Task: estimate the DFT (r2SCAN) result for BaMgIn2Al (I-4m2).
Answer: N(E_F) 0.32 per eV per atom

Q: What does DFT (r2SCAN) give for HfCrSi2 (Pbam)?
A: The net magnetization is 0.0 μ_B/atom.

Task: estimate the hybrid DFT (HSE06) result for BrCe2Cl5 (Pm).
Answer: computed electronic band gap 4.6 eV

Task: estimate the DFT (r2SCAN) result for Ag2AsBiS4 (Imma).
Answer: stiffness coefficient c11 107 GPa, stiffness coefficient c12 56.6 GPa, stiffness coefficient c13 55.3 GPa, stiffness coefficient c22 96.0 GPa, stiffness coefficient c23 66.6 GPa and stiffness coefficient c33 102 GPa

Task: estimate the DFT (r2SCAN) result for AlSn4 (P2/c).
Answer: L* 92, a* (CIELAB colour) 0.00, b* coordinate in CIELAB colour space 0.00 and C* (CIELAB color) 0.00

Task: estimate the r²SCAN+rVV10 shifted to the HSE06 gap result for Cl3GdPr (C2/m).
Answer: refractive index (589 nm, 6° from c) 2.47, n(589 nm) nearly ⊥ bc 2.35 and refractive index n_b at 589 nm 4.32

Q: What does DFT (r2SCAN) give for BaMg2CrN4 (Pmn21)?
A: The magnitude of C_Q(Mg) is 7.32 MHz, the highest Mg NQR frequency is 2.03 MHz, the main component V_zz of the EFG tensor at Cr is -4.28 ×10²¹ V/m², the asymmetry parameter η of the Cr EFG tensor is 0.31, the magnitude of C_Q(Cr) is 15.5 MHz and the highest Cr NQR frequency is 7.89 MHz.

Task: estimate the r²SCAN+rVV10 result for AgBr6Na5 (C2/m).
Answer: m*_DOS (electrons) 0.34 m₀, N_c at 300 K 5e+18 cm^-3, energy difference between the first and second conduction bands 2.12 eV, hole effective mass 2.5 m₀, m_dh* 3.4 m₀ and effective DOS N_v (T = 300 K) 1.6e+20 cm^-3

Q: What does r²SCAN+rVV10 give for Tl2CS3 (C2/c)?
A: The shear modulus of elasticity is 8.3 GPa, the E is 21.9 GPa, the Poisson's ratio ν is 0.32, the density ρ is 6.04 g/cm3, the bulk modulus −V(∂P/∂V) is 18.5 GPa and the universal anisotropy index (5G_V/G_R + K_V/K_R − 6) is 2.0.

Q: What does DFT (r2SCAN) give for Ga2GePt8 (C2/m)?
A: The volume is 16 Å³ per atom.

Task: estimate the r²SCAN+U result for FeLi4Ni3O16P4 (Pm).
Answer: main component V_zz of the EFG tensor at Fe 17.5 ×10²¹ V/m² and asymmetry parameter η of the Fe EFG tensor 0.39

Q: What does DFT (r2SCAN) give for MnPd4Pt (P2/m)?
A: The net magnetization is 0.0 μ_B/atom.

Task: estimate the DFT (r2SCAN) result for Mn2Rh3Zn (Cmmm).
Answer: stiffness coefficient c44 113 GPa, stiffness coefficient c55 115 GPa and stiffness coefficient c66 37.6 GPa

Q: What does r²SCAN+rVV10 shifted to the HSE06 gap give for PuS6Tl3Y2 (C2/m)?
A: The computed absorption onset energy minus bandgap is 0.34 eV, the lowest photon energy with direct absorption coefficient α_dir ≥ 10 μm⁻¹ is 3.71 eV, the absorption coefficient at 589 nm from direct transitions is 0.00 per μm and the limiting efficiency of a 0.5-micrometre-thick solar cell based on the direct absorption spectrum is 6.0 %.

Q: What does hybrid DFT (HSE06) give for Sr2ZnHfSe5 (Cmc21)?
A: The computed minimum direct band gap is 1.44 eV, the computed E_g^SOC is 1.27 eV and the computed E_g^dir (with SOC) is 1.35 eV.

Q: What does DFT (r2SCAN) give for In8IrSr2 (P4/mmm)?
A: The mean Sr Bader volume is 18.8 Å^3, the mean Ir Bader volume is 25.9 Å^3 and the mean In Bader volume is 27.4 Å^3.

Q: What does r²SCAN+rVV10 give for Br6CsHTc (P-1)?
A: The volume is 29 Å³ per atom.

Task: estimate the DFT (r2SCAN) result for Au6SrZn6 (Immm).
Answer: R(450 nm) 73 %, R(550 nm) 71 %, R(633 nm) 76 % and R(650 nm) 77 %

Task: estimate the DFT (r2SCAN) result for CaNi9Sr2 (R-3m).
Answer: mean Sr Bader volume 16.4 Å^3, mean Ca Bader volume 12.5 Å^3 and mean Ni Bader volume 15.0 Å^3

Task: estimate the DFT (r2SCAN) result for Al8LaSr3 (P3m1).
Answer: mean Bader effective charge Q_B of Sr 1.21 e, mean Bader effective charge Q_B of La 1.13 e and mean Bader effective charge Q_B of Al -0.59 e

Task: estimate the DFT (r2SCAN) result for IrNbRu2 (P4/mmm).
Answer: D(E_F) with spin-orbit interaction 0.91 per eV per atom and atomization energy per atom with SOC 6.60 eV per atom

Q: What does r²SCAN+rVV10 give for C4H20MnN4Te2 (C2/c)?
A: The hydrostatic pressure coefficient of the energy gap is -67.6 meV/GPa, the computed dE_g/d ln V is 0.92 eV, the computed direct-gap volume deformation potential a_V is 0.44 eV, the logarithmic volume derivative of the magnetic moment is 0.01 and the bulk modulus −V(∂P/∂V) is 13.6 GPa.

Q: What does r²SCAN+rVV10 give for S2Se5Y5 (C2/m)?
A: The number of 4d electrons per yttrium atom in filled states is 1.8, the number of 4p electrons per selenium atom in filled states is 4.7, the mean energy of the filled selenium 4p states measured from the Fermi level is -4.33 eV, the number of 3p electrons per sulfur atom in filled states is 4.8 and the mean energy of the filled sulfur 3p states measured from the Fermi level is -4.41 eV.

Q: What does r²SCAN+U give for Ag3FeBr2F6 (C2)?
A: The resistivity–mean free path product along the worst axis is 233 ×10⁻¹⁶ Ω m² and the spin polarization P of the electric current is 100 %.

Task: estimate the DFT (r2SCAN) result for CInTiV (P-3m1).
Answer: main component V_zz of the EFG tensor at Ti 3.32 ×10²¹ V/m², asymmetry parameter η of the Ti EFG tensor 0.00, magnitude of C_Q(Ti) 19.8 MHz, highest Ti NQR frequency 4.25 MHz, main component V_zz of the EFG tensor at V 0.76 ×10²¹ V/m² and asymmetry parameter η of the V EFG tensor 0.00

Task: estimate the r²SCAN+rVV10 result for CuLaSe3Sn (P2_1/m).
Answer: electron effective mass along the b axis 0.57 m₀, electron effective mass at 8° from [101] 0.63 m₀ and electron effective mass at 7° from [10−1] 2.8 m₀

Q: What does DFT (r2SCAN) give for ScNbMo14 (Cmmm)?
A: The Sc 3d PDOS at E_F (states/eV/Sc atom) is 0.28, the Nb 4d PDOS at E_F (states/eV/Nb atom) is 0.34 and the Mo 4d PDOS at E_F (states/eV/Mo atom) is 0.43.

Q: What does r²SCAN+rVV10 give for the 121Sb Mössbauer spectrum of Cs4CdSb2Cl12 (R-3m)?
A: The Sb isomer shift relative to InSb is -9.42 mm/s, the Mössbauer quadrupole coupling of antimony is 3.31 mm/s, the main component V_zz of the EFG tensor at Sb is -7.56 ×10²¹ V/m² and the asymmetry parameter η of the Sb EFG tensor is 0.00.

Q: What does DFT (r2SCAN) give for CaLaIr2Ga (Imm2)?
A: The R(450 nm) is 42 %, the R(550 nm) is 45 %, the R(633 nm) is 50 % and the R(650 nm) is 51 %.

Q: What does DFT (r2SCAN) give for Ac3K3NpO8 (R-3m)?
A: The ΔE_f is -2.9 eV per atom.

Task: estimate the r²SCAN+rVV10 result for MnTe10Ti5 (P-1).
Answer: shear modulus of elasticity 26.6 GPa, E 64.7 GPa, Poisson's ratio ν 0.21, density ρ 6.19 g/cm3, bulk modulus −V(∂P/∂V) 36.3 GPa and universal anisotropy index (5G_V/G_R + K_V/K_R − 6) 0.51

Q: What does DFT (r2SCAN) give for Ca2Ge2Rh (P4/mbm)?
A: The real dielectric function ε_1(633 nm) is 6.3 and the imaginary part of the dielectric function at 633 nm is 20.